First-principles data

Crystal, Symmetry, System, Functional, Result
B27 TiSi, -, "biaxially strained by +3% in the (100) plane, cell otherwise fixed", DFT (LDA), DOS within ~0.2 eV of E_F 0.316 states/eV per atom; elastic strain energy 29.54 meV atom⁻¹; average in-plane stress (tensile positive) 10.41 GPa
CoIrTi₂CuAl₅, "Pm, #6", -, DFT-PBE, DOS within ~0.2 eV of E_F 0.513 states/eV per atom